Simulation summary

RPBE-D3//r2SCAN+rVV10 gives ZrCp(NMe2)3 adsorbed on bare amorphous InGaZnO4 (coverage 0.86 per nm², reacted: split into ZrC9H17N2 (on O and Zn) and C2H6N (on Ga), 1 Zr-N bond opened) (remark: not checked against measurements; one small patch, and a learned potential made the glass; other products may be lower) a reactive adsorption energy from the gas (negative if exothermic) of -3.44 eV.
HSE06-D3//r2SCAN+rVV10 gives hexafluoroacetylacetone (enol) adsorbed on AlN(0001), with NH2 on three in four of the top Al atoms and NH3 on the rest (coverage 1.00 per nm², reacted: split into C5HO2F6 (unbound) and H (on N), 1 O-H bond opened) (remark: not checked against measurements; the slab has an unscreened polarization field; other products may be lower) a reactive adsorption energy from the gas (negative if exothermic) of -1.22 eV.
RPBE-D3//r2SCAN+rVV10 predicts that EtOH adsorbed on bare GaN(10-10) (coverage 1.01 per nm², reacted: split into C2H5O (on Ga) and H (on N), 1 O-H bond opened) (remark: not checked against measurements; other products may be lower) has a reactive adsorption energy from the gas (negative if exothermic) of -2.19 eV.
ωB97M-V//r2SCAN+rVV10 predicts that SiCl4 adsorbed on fluorinated bixbyite In2O3(111), with 10.1 F per nm² (coverage 0.56 per nm², reacted: split into SiFCl2 (with F from the surface, on In and O) and 2 × Cl (on In), 2 Si-Cl bonds opened) (remark: not checked against measurements; one of several forms of this termination; other products may be lower) has a reactive adsorption energy from the gas (negative if exothermic) of -2.30 eV.
rev-vdW-DF2 predicts that MoF6(ads) on clean Ti(0001) (coverage 0.84 per nm², reacted: split into MoF2 (on Ti) and 4 × F (on Ti), 4 Mo-F bonds opened) (remark: the same calculation in r2SCAN+rVV10 missed its lab check; the program warned about an electronic state; other products may be lower) has a reactive adsorption energy from the gas (negative if exothermic) of -12.70 eV.
vdW-DF2 predicts that XeF2 adsorbed on bare NiAl(110) (coverage 1.08 per nm², reacted: split into Xe (unbound) and 2 × F (on Al), 2 Xe-F bonds opened) (remark: the same calculation in r2SCAN+rVV10 missed its lab check) has a reactive adsorption energy from the gas (negative if exothermic) of -6.33 eV.
rev-vdW-DF2//r2SCAN+rVV10 gives TMA adsorbed on Si(100)-(2×1) with one F on each dimer atom (coverage 0.85 per nm², reacted: split into AlC2H6F (with F from the surface, on F) and CH3 (on Si), 1 Al-C bond opened) (remark: not checked against measurements; counts from the monomer, though the vapour can be largely dimers; other products may be lower) a reactive adsorption energy from the gas (negative if exothermic) of -2.09 eV.
rev-vdW-DF2//r2SCAN+rVV10 predicts that Zr(NMe2)4 adsorbed on bare monoclinic ZrO2(-111) (coverage 0.75 per nm², reacted: split into ZrC6H18N3 (on O and Zr) and C2H6N (on Zr), 1 Zr-N bond opened) (remark: not checked against measurements; other products may be lower) has a reactive adsorption energy from the gas (negative if exothermic) of -3.32 eV.
vdW-DF2 gives GaEt3 adsorbed on Mo(110), with half a layer of O in threefold hollows (2×1) (coverage 0.89 per nm², reacted: split into GaC4H10 (on O) and C2H5 (on Mo), 1 Ga-C bond opened) (remark: not checked against measurements; other products may be lower) a reactive adsorption energy from the gas (negative if exothermic) of -1.22 eV.
rev-vdW-DF2//r2SCAN+rVV10 predicts that Si(nPr)Cl3 adsorbed on dried amorphous SiO2, with strained, exposed Si and 1.4 free OH per nm² (coverage 0.69 per nm², reacted: split into SiC3H7Cl2 (on O) and Cl (on Si), 1 Si-Cl bond opened) (remark: the same calculation in r2SCAN+rVV10 missed its lab check; one small patch, and a learned potential made the glass; the surface is metastable, as it has a lower form; other products may be lower) has a reactive adsorption energy from the gas (negative if exothermic) of -2.95 eV.
rev-vdW-DF2 gives HfCp2Me2 adsorbed on bare W(110) (coverage 0.88 per nm², reacted: split into HfC10H10 (on W) and 2 × CH3 (on W), 4 Hf-C bonds opened) (remark: the same calculation in r2SCAN+rVV10 missed its lab check; other products may be lower) a reactive adsorption energy from the gas (negative if exothermic) of -2.92 eV.
rev-vdW-DF2 gives AlMe3 adsorbed on bare WC(0001), ending in W (coverage 1.14 per nm², reacted: split into AlC2H6 (on W) and CH3 (on W), 1 Al-C bond opened) (remark: the same calculation in r2SCAN+rVV10 missed its lab check; counts from the monomer, though the vapour can be largely dimers; other products may be lower) a reactive adsorption energy from the gas (negative if exothermic) of -2.89 eV.
rev-vdW-DF2//r2SCAN+rVV10 predicts that CF2 adsorbed on bare monoclinic HfO2(001) (coverage 0.95 per nm², reacted: split into CF (on Hf and O) and F (on Hf), 1 C-F bond opened) (remark: not checked against measurements; the surface is metastable, as it has a lower form) has a reactive adsorption energy from the gas (negative if exothermic) of -4.05 eV.
rev-vdW-DF2 predicts that SiCl4(ads) on clean Ni(111) (coverage 1.20 per nm², reacted: split into SiCl2 (on Ni) and 2 × Cl (on Ni), 2 Si-Cl bonds opened) (remark: the same calculation in r2SCAN+rVV10 missed its lab check; other products may be lower) has a reactive adsorption energy from the gas (negative if exothermic) of -2.53 eV.
r2SCAN+rVV10 gives NF3(ads) on Si0.5Ge0.5(100)-(2×1)-H, with two H per dimer, one on each atom (coverage 0.82 per nm², reacted: split into NF2 (on Ge) and F (on Si), 1 F-N bond opened) (remark: not checked against measurements; one random arrangement of the alloy; other products may be lower) a reactive adsorption energy from the gas (negative if exothermic) of -2.90 eV.
HSE06-D3//r2SCAN+rVV10 predicts that Si2Cl6 adsorbed on the clean β-Ga2O3(010) surface (coverage 0.73 per nm², reacted: split into Si2Cl4 (on O) and 2 × Cl (on Ga), 2 Si-Cl bonds opened) (remark: not checked against measurements; the surface is metastable, as it has a lower form; other products may be lower) has a reactive adsorption energy from the gas (negative if exothermic) of -5.65 eV.
rev-vdW-DF2//r2SCAN+rVV10 gives SiHCl3 adsorbed on hydroxylated wurtzite ZnO(10-10), with 3.0 terminal OH, 3.0 bridging OH and 3.0 H2O per nm² (coverage 0.75 per nm², reacted: split into SiOH2Cl2 (with OH from the surface, unbound) and Cl (on Zn), 1 Si-Cl bond opened) (remark: not checked against measurements; other products may be lower) a reactive adsorption energy from the gas (negative if exothermic) of -1.43 eV.
RPBE-D3//r2SCAN+rVV10 gives MeOH adsorbed on bare β-Si3N4(0001) (coverage 0.67 per nm², reacted: split into CH3O (on Si) and H (on N), 1 O-H bond opened) (remark: not checked against measurements; the surface is metastable, as it has a lower form) a reactive adsorption energy from the gas (negative if exothermic) of -3.47 eV.
r2SCAN+rVV10 gives GaEt3 adsorbed on hydroxylated rutile SnO2(110), with 4.7 terminal OH and 4.7 bridging OH per nm² (coverage 0.78 per nm², reacted: split into GaC4H10 (on O) and C2H5 (on O), 1 Ga-C bond opened) (remark: not checked against measurements; electrons probably enter the slab's conduction band, so it's sensitive to the cell and method; depends on the slab's thickness; other products may be lower) a reactive adsorption energy from the gas (negative if exothermic) of -1.30 eV.
HSE06-D3//r2SCAN+rVV10 gives GeCl4 on the bare (101) surface of anatase TiO2 (coverage 0.86 per nm², reacted: split into GeCl3 (on O and Ti) and Cl (on Ti), 1 Ge-Cl bond opened) (remark: not checked against measurements; other products may be lower) a reactive adsorption energy from the gas (negative if exothermic) of -1.41 eV.
HSE06-D3//r2SCAN+rVV10 gives Zr(NMe2)4 adsorbed on amorphous Al2O3 with 7.2 OH per nm² (coverage 0.45 per nm², reacted: ZrC8H25N4 (with H from the surface, on O)) (remark: not checked against measurements; one small patch, and a learned potential made the glass; the surface is metastable, as it has a lower form; other products may be lower) a reactive adsorption energy from the gas (negative if exothermic) of -2.75 eV.
HSE06-D3//r2SCAN+rVV10 gives SiH2I2 adsorbed at the hydroxylated (111) facet of bixbyite-structured Y2O3 bearing 3.1 bridging OH groups per nm² (coverage 0.52 per nm², reacted: split into SiH2 (on O) and 2 × I (on Y), 2 I-Si bonds opened) (remark: not checked against measurements; other products may be lower) a reactive adsorption energy from the gas (negative if exothermic) of -5.44 eV.
r2SCAN+rVV10 gives SiMe2(NMe2)2 adsorbed on bare Ta(110) (coverage 0.81 per nm², reacted: split into SiC4H12N (on Ta), C2H5N (on Ta) and H (on Ta), 1 Si-N and 1 C-H bonds opened) (remark: this method missed its lab check; other products may be lower) a reactive adsorption energy from the gas (negative if exothermic) of -4.66 eV.
r2SCAN+rVV10 gives distorted cubic TaN(100), bare, with adsorbed SiH3Cl (coverage 0.65 per nm², reacted: split into SiH2 (on N and Ta), H (on Ta) and Cl (on Ta), 1 Si-H and 1 Si-Cl bonds opened) (remark: this method missed its lab check; the thin slab distorts; the surface is metastable, as it has a lower form; other products may be lower) a reactive adsorption energy from the gas (negative if exothermic) of -2.63 eV.
r2SCAN+rVV10 predicts that Br2(ads) on clean Ir(111) (coverage 0.98 per nm², reacted: split into 2 × Br (on Ir), 1 Br-Br bond opened) (remark: this method missed its lab check) has a reactive adsorption energy from the gas (negative if exothermic) of -3.91 eV.
r2SCAN+rVV10 predicts that Si2H6(ads) on clean Pt(111) (coverage 0.94 per nm², reacted: split into 2 × SiH (on Pt) and 4 × H (on Pt), 4 Si-H and 1 Si-Si bonds opened) (remark: this method missed its lab check) has a reactive adsorption energy from the gas (negative if exothermic) of -6.40 eV.
ωB97M-V//r2SCAN+rVV10 gives trimethylchlorosilane adsorbed on clean Cu2O(111) (coverage 0.81 per nm², reacted: split into SiC3H9 (on Cu and O) and Cl (on Cu), 1 Si-Cl bond opened) (remark: not checked against measurements; other products may be lower) a reactive adsorption energy from the gas (negative if exothermic) of -2.28 eV.
rev-vdW-DF2 predicts that tBuCOOH adsorbed on TiN(111), with a full layer of O in the places of the next N (coverage 1.08 per nm², reacted: split into C5H9O2 (on Ti) and H (on O), 1 O-H bond opened) (remark: not checked against measurements; an idealized termination; other products may be lower) has a reactive adsorption energy from the gas (negative if exothermic) of -1.18 eV.
HSE06-D3//r2SCAN+rVV10 predicts that GeH4 on clean Ge(100)-p(2×2) with buckled dimers (coverage 0.78 per nm², reacted: split into GeH3 (on Ge) and H (on Ge), 1 Ge-H bond opened) (remark: the same calculation in r2SCAN+rVV10 missed its lab check; other products may be lower) has a reactive adsorption energy from the gas (negative if exothermic) of -1.40 eV.
r2SCAN+rVV10 predicts that SiMe3(OMe) adsorbed on bare C54-TiSi2(001) (coverage 0.64 per nm², reacted: split into SiC3H9 (on Si and Ti) and CH3O (on Ti), 1 Si-O bond opened) (remark: not checked against measurements; the thin slab distorts; the surface is metastable, as it has a lower form; other products may be lower) has a reactive adsorption energy from the gas (negative if exothermic) of -1.51 eV.
rev-vdW-DF2 gives PH3/(2×2)-O/Ru(0001) with a quarter monolayer of hcp-site O (coverage 0.99 per nm², reacted: split into PH2 (on Ru) and H (on Ru), 1 P-H bond opened) (remark: not checked against measurements; other products may be lower) a reactive adsorption energy from the gas (negative if exothermic) of -1.87 eV.